{"compound": "Ba2CrTaS6", "space_group": "R-3m", "method": "r2SCAN shifted to the HSE06 gap", "n(E ⊥ c) at 589 nm": 3.85, "index of refraction along c at a wavelength of 589 nm": 4.13}